DFT results

* IrAl in #221, bound P–vacancy pair, with the vacancy on the Al site,, 8 Ir and 6 Al around P, counting Al vacancy formation relative to pure Al, P supplied by PH3 with loss of H2: RPBE on rescaled r2SCAN geometries (remark: not checked against measurements; the real crystal is probably full of vacancies, unlike this ideal one) heat of solution without zero-point correction 3.43 eV, E_sol incl. r2SCAN ZPE 3.23 eV
* the reaction MoBr* + H* → Mo* + HBr* on Si-terminated Mo3Si(110): harmonic transition-state theory on RPBE//rev-vdW-DF2 (remark: only an estimate, as no saddle converged) log10(kf/s⁻¹) at 200 °C, per site at unit coverages -6.0, log10(kf/s⁻¹) at 300 °C, per site at unit coverages -2.4, log10(kf/s⁻¹) at 400 °C, per site at unit coverages 0.1, common logarithm of the rate constant of the back reaction in s⁻¹ per site, at 300 °C and unit coverages 13.1
* the reaction Mo(acac)3(g) + 15/2 CH3CH(CH3)OH(g) → Mo(s) + 15/2 CH3C(CH3)O(g) + 2 CH3CHO(g) + 4 CO(g) + 7 CH4(g), acac: acetylacetonate: r2SCAN+rVV10//rev-vdW-DF2 (remark: this method missed its lab check, putting depositions too far uphill) electronic reaction energy ΔEr 7.30 eV, reaction Gibbs energy at 200 °C with all gaseous species at partial pressures of 1 bar -3.40 eV, reaction Gibbs energy at 300 °C with all gaseous species at partial pressures of 1 bar -5.35 eV, reaction Gibbs energy at 400 °C with all gaseous species at partial pressures of 1 bar -7.28 eV
* the gas-phase oxidative addition MoCp(CO)(NO) + H2 → MoH2Cp(CO)(NO): ωB97M-V on a saddle from the learned potential OrbMol-v2 (remark: not checked against measurements; DFT didn't confirm this saddle) electronic energy of the transition state for step 1 of 2 on the singlet pathway relative to the separated reactants -3.2 kJ mol⁻¹, electronic energy of the transition state for step 2 of 2 on the singlet pathway relative to the separated reactants -111.6 kJ mol⁻¹
* amorphous indium gallium oxide with an atomic In:Ga ratio of 1:1, O atom (neighbours In at 2.04 Å (which has 6 O), In at 2.14 Å (5 O), In at 2.15 Å (7 O); 3.4 Å from the defect) at an O vacancy (charge 0; the missing O was bonded to 1 In and 2 Ga; nearest metals Ga at 1.4 Å, Ga at 1.6 Å, In at 2.6 Å, In at 3.8 Å and In at 3.9 Å), broadening width 1 eV, energies corrected to reproduce the experimental peak in ZnO: r2SCAN with a full core hole (remark: not checked against measurements; a learned potential made the glass) O K-edge σ_abs at peak 1 of 5 1.23 Mb, σ_peak (O K-edge, 2nd of 5 peaks) 0.69 Mb, peak absorption cross section σ_peak at the oxygen K edge (3rd peak out of 5) 0.76 Mb, O K-edge XAS peak cross-section (peak 4 of 5) 0.47 Mb, O K-edge XAS peak cross-section (peak 5 of 5) 0.36 Mb
* CuAl2 in #140, substitutional phosphorus on the copper site: r2SCAN meta-GGA defect relaxation volume (192-site supercell) 4.3 Å³, shortest defect–Cu distance 2.37 angstrom
* diamond cubic Si, antimony on a lattice site next to an interstitial carbon atom, charge 0, spin 1/2, about Cs symmetry, nucleus: Si with 1 C at 1.80 Å and 3 Si at 2.33 to 2.41 Å, 3.08 Å from the atom with the most spin: HSE06 hybrid DFT (remark: the isotropic part lacks core polarization) ²⁹Si isotropic hyperfine coupling constant -58.2 MHz, axial component b of the ²⁹Si hyperfine tensor (A∥ = a + 2b) -1.52 MHz
* reaction Ru(dmbd)(CO)3* → Ru(CO)3* + dmbd* on Ru/Si-terminated CsCl-type RuSi(110), dmbd: 2,3-dimethylbutadiene: rev-vdW-DF2 (remark: this method puts whole depositions too far uphill) ΔEr (each adsorbed species calculated separately) -1.80 eV
* IrGe in #62, r²SCAN geometry, b < a < c setting: PBEsol + Boltzmann transport with a constant relaxation time (remark: the same calculation in r2SCAN missed its lab check on Hall coefficients for a constant mean free path; so anisotropic that a polycrystal's value can lie far from the mean) ordinary Hall coefficient R0 at 295 K in a weak field parallel to a (negative for electron-like carriers) 1.06 ×10⁻¹⁰ m³/C, ordinary Hall coefficient for B ∥ b and ωcτ ≪ 1 at 295 K (RH < 0 for electrons) -0.149 ×10⁻¹⁰ m³/C, ordinary Hall coefficient R0 in the low-field limit (T = 295 K, H ∥ c, negative for electrons) 1.46 ×10⁻¹⁰ m³/C, direction-averaged ordinary low-field Hall coefficient RH at 295 K (negative for electrons) 0.790 ×10⁻¹⁰ m³/C
* amorphous In-Ga-Zn oxide (In:Ga:Zn = 3:1:1), O atom (bonded to 2 In and 1 Ga; 2.43 Å from the defect) at interstitial H (charge -1; as H on metal; nearest metals Zn at 1.6 Å, Zn at 1.7 Å, In at 2.6 Å, In at 2.7 Å and In at 3.5 Å): r2SCAN meta-GGA (remark: such values missed their lab check; a learned potential made the glass; usually not the lowest form at this charge; includes a lasting rearrangement of the glass) ¹⁷O quadrupole coupling C_Q (eQV_zz/h) 2.84 MHz, electric field gradient asymmetry parameter 0.17
* Si3N4, recoiling Si atom, β-Si3N4 structure, bonded to 4 N, 182-atom cell at 0 K, kicked along [0.18 -0.36 0.18 -1], 49° from pointing at a bonded neighbour, on a line that passes 0.8 Å from the Si atom 4.1 Å ahead: r2SCAN molecular dynamics max. KE of any other atom (E_PKA = 35.7 eV) 3.0 eV, max. KE of any other atom (E_PKA = 42.8 eV) 5.0 eV, max. KE of any other atom (E_PKA = 51.4 eV) 7.8 eV, max. KE of any other atom (E_PKA = 61.6 eV) 11.4 eV, max. KE of any other atom (E_PKA = 67.5 eV) 13.4 eV, max. KE of any other atom (E_PKA = 74 eV) 15.9 eV
* Si(001)-(2×1) with all other surface sites capped by H, reaction H* + Cl* → HCl(g) (recombinative desorption) at neighbouring atoms of two dimers in one row (Si-H and Ge-Cl), surface supercell of 2.36 nm²: transition-state theory on r2SCAN+rVV10 (remark: this method missed its lab check on barriers; a lower path may exist; the saddle may be that of another motion) log10 of k in 1/s for the activated step at a temperature of 400 °C -5.4, log10 of k in 1/s for the activated step at a temperature of 600 °C -0.8, log10 of k in 1/s for the activated step at a temperature of 800 °C 2.1, log10 of k in 1/s for the activated step at a temperature of 1000 °C 4.1